[LAK on r²SCAN geometries] amorphous oxide with a metal composition of In:Ga:Zn = 2:3:1, O atom (bonded to 2 In and 1 Ga; to 3 In without the defect; 3.53 Å from the defect) at interstitial H (charge -1; as a hydroxyl; nearest metals Zn at 2.2 Å, In at 2.4 Å, In at 2.6 Å, In at 2.8 Å and Ga at 3.3 Å) (remark: such values missed their lab check; a learned potential made the glass; metals trap two of the electrons, and in HSE06 such forms are almost never as stable as charge +1): C_Q (e²qQ/h) of ¹⁷O = 4.25 MHz
[r²SCAN] amorphous Ga2O3, O atom (bonded to 3 Ga; 2.50 Å from the defect) at interstitial H (charge -1; as a hydroxyl; nearest metals Ga at 2.3 Å, Ga at 2.5 Å, Ga at 2.7 Å, Ga at 2.8 Å and Ga at 3.0 Å) (remark: such values missed their lab check; a learned potential made the glass; metals trap two of the electrons; includes a lasting rearrangement of the glass; the sign means little, as η is near 1): C_Q (e²qQ/h) of ¹⁷O = -5.32 MHz, EFG asymmetry parameter η = 0.96
[B3LYP-D4/C-PCM] the first transition state in the aqueous cleavage of the Si-Si bond of SiH(SiH3)2-SiH3 (a cluster model of silicon) by HF2⁻, 4 further explicit waters, etchant at 1 mol/L, associative path; at this point: Si-F forms and 2 H transfers: d(Si–Si) for the bond to the leaving group = 2.340 Å, unsigned wavenumber of the imaginary mode = 124 cm⁻¹, incipient Si–F bond length = 2.077 Å, angle between the forming bond and the leaving-group bond = 88 deg
[LAK on r²SCAN geometries] rutile GeO2 (P42/mnm) containing 2.2×10²¹ cm⁻³ substitutional Zr on Ge sites (6.25% site fraction), periodic charge-neutral doping, pristine r2SCAN lattice constants, SOC not included (remark: not checked against measurements): mean energy of the lowest Zr d level in the conduction band above the valence band edge = 4.60 eV, minimum energy of the lowest Zr d level in the CB, measured from the valence band maximum = 4.50 eV, lowest CB-resonant Zr d band top above the valence-band top = 4.76 eV, percent occupancy of the lowest Zr d resonant level in the conduction band = 0.0 %, Zr character of the lowest Zr d-derived conduction-band level = 68 %
[ωB97M-V//ωB97X-D3(BJ)] gas-phase dissociative ionization e⁻ + SeCl(NHtBu) → SeCl + NHtBu⁺ (rearranged) + 2 e⁻ (remark: not checked against measurements): minimum energy thermochemically required for the reaction at 0 K = 7.42 eV
[harmonic transition-state theory on RPBE//rev-vdW-DF2] elementary step W(CO)5* + * → W(CO)4* + CO* on W(110) (remark: a ligand is bound by another atom than usual; the barrier may be too low, as DFT didn't follow the whole path): log10 of the reverse rate constant in s⁻¹ at 300 °C, per site at unit coverages = 9.9
[DD-PBE0] an interstitial H2 molecule in amorphous Ga-Zn oxide (Ga:Zn = 2:1) (remark: a learned potential made the glass; not checked against measurements): σ of the lowest single-hop migration energy Em of H2 over void-adjacent sites (q = 0) = 0.38 eV
[HSE06 on r²SCAN geometries] amorphous oxide with a metal composition of In:Ga:Zn = 5:1:6, O atom (bonded to 1 In, 1 Ga and 1 Zn; to 2 In, 1 Ga and 1 Zn without the defect; 3.84 Å from the defect) at interstitial H (charge +1; as a hydroxyl; nearest metals In at 2.6 Å, Zn at 2.7 Å, In at 2.8 Å, In at 2.8 Å and Ga at 2.9 Å) (remark: such values missed their lab check; a learned potential made the glass): C_Q (e²qQ/h) of ¹⁷O = 4.11 MHz
[CCSD(T)//ωB97X-D3(BJ)] the gas-phase insertion IrCl3 + SiF2 → Ir(SiClF2)Cl2 (remark: the same calculation in ωB97M-V missed its lab check on transition metals' reaction enthalpies; a large T1 diagnostic; strong spin-orbit coupling is left out): molar reaction enthalpy ΔrH at T = 298 K = -314.3 kJ mol⁻¹
[HSE06 on r²SCAN+rVV10 geometries] layered hexagonal (held flat) GaN with Sr on 4.17% of the cation sites and Sn on 4.17% of the cation sites, stress-free, one quasi-random Ga44Sr2Sn2N48 cell (remark: this method missed its lab check): calculated VBM–CBM gap (counting any defect levels) = 2.37 eV
[r²SCAN-D4//ωB97X-D3(BJ)] post-reaction complex of the gas-phase ligand exchange PtCl2(CO)2 + Al(N(CH3)2)3 → Pt(N(CH3)2)Cl(CO)2 + Al(N(CH3)2)2Cl, singlet state (remark: not checked against measurements): enthalpy at 298 K with respect to the infinitely separated reactants = -159.9 kJ mol⁻¹
[r²SCAN+rVV10//rev-vdW-DF2] reaction MoCp2Cl2* → MoCpCl2* + (Cp)* on Mo(110) precovered with 14.3 Zn per nm², cell cross-section 1.75 nm^2 (remark: the same calculation in rev-vdW-DF2 missed its lab check on clean surfaces' barriers; the path may rise further; only an estimate, as no saddle converged): activation energy from the adsorbed reactant = 1.50 eV, apparent activation energy relative to the gas-phase reactant = -0.01 eV